First-principles data

Mo4S5Se3 in P3m1, No. 156, -2.4% biaxial strain in the (0001) plane / optB88-vdW / hole mass (harmonic mean over directions) 1.281 m_e
MgZnO2 in R3m, +2% biaxial strain in the (0001) plane / rigid-ion Morse (force field) / energy relative to the unstrained cell 6.740 meV/atom / mean in-plane stress, positive in tension 4.465 GPa